[r²SCAN] WP2 (Cmc21): plasma frequency along the a axis = 2.4 eV, b-axis plasma energy = 2.0 eV, plasma frequency ωp along c = 2.6 eV
[r2SCAN+U] SrNiTi(PO4)3 (R3) (remark: has imaginary modes): minimum phonon frequency (negative if imaginary) = -24 cm-1
[HSE06 + SOC] monoclinic SrAl2Si2O8 (C2/c), valence-band holes (remark: The holes are so heavy that they may hop rather than move in bands, which the calculation assumes): S (900 K, doping 1e+18 cm⁻³) = 822 μV/K, S (900 K, doping 1e+19 cm⁻³) = 624 μV/K, S (900 K, doping 1e+20 cm⁻³) = 425 μV/K, S (900 K, doping 1e+21 cm⁻³) = 230 μV/K
[r2SCAN + SOC] Rb2Se2 (P-62m), free carriers (electrons) (remark: The undoped crystal's own electrons and holes change the coefficient by 10 μV/K or more up to 10¹⁸ per cm³ at 900 K, and the second set's often at heavier doping and lower temperature too. Those values hang on the gap, and on giving electrons and holes the same relaxation time. r2SCAN usually makes a gap too narrow. HSE06 gives these bands a gap of 1.74 eV): S (300 K, doping 1e+18 cm⁻³) = -482 μV/K, S (300 K, doping 1e+19 cm⁻³) = -288 μV/K, S (300 K, doping 1e+20 cm⁻³) = -127 μV/K, S (300 K, doping 1e+21 cm⁻³) = -62 μV/K
[r²SCAN] Zn2SeS (R3m): static dielectric constant ε0 = 9
[r2SCAN + SOC] YWN3 (Ama2): intrinsic Seebeck coefficient at 900 K = -233 μV/K
[HSE06 + SOC] Sb2S3 (R-3m), valence-band holes: S (600 K, doping 1e+18 cm⁻³) = 633 μV/K, S (600 K, doping 1e+19 cm⁻³) = 441 μV/K, S (600 K, doping 1e+20 cm⁻³) = 264 μV/K, S (600 K, doping 1e+21 cm⁻³) = 117 μV/K
[r2SCAN+rVV10] Ag2HgGeTe2Se2 (C2): Ag-projected mean phonon frequency = 77 cm-1, Hg-projected mean phonon frequency = 54 cm-1, Ge-projected mean phonon frequency = 182 cm-1, Te-projected mean phonon frequency = 108 cm-1, Se-projected mean phonon frequency = 143 cm-1
[r2SCAN+rVV10] Ba5TeSe4 (Immm), absolute temperature 300 K: median mean free path (MFP) of heat-conducting phonons = 31 nm, thermal-conductivity-weighted median phonon group velocity = 1.7 km s⁻¹, median lifetime of the phonons responsible for heat conduction = 17 ps
[r2SCAN+rVV10] BaSrCa2Se4 (P2/m), absolute temperature 300 K: phonon thermal conductivity along the a axis = 5.2 W/m-K, κL along b = 5.9 W/m-K, κL,c = 5.3 W/m-K
[HSE06 + SOC] BaYCuS3 (Cmcm), free carriers (electrons): S (600 K, doping 1e+18 cm⁻³) = -515 μV/K, S (600 K, doping 1e+19 cm⁻³) = -319 μV/K, S (600 K, doping 1e+20 cm⁻³) = -141 μV/K
[r²SCAN] LiNbO3-type MgSnO3, absolute temperature 300 K: median mean free path (MFP) of heat-conducting phonons = 91 nm, thermal-conductivity-weighted median phonon group velocity = 3.9 km s⁻¹, median lifetime of the phonons responsible for heat conduction = 22 ps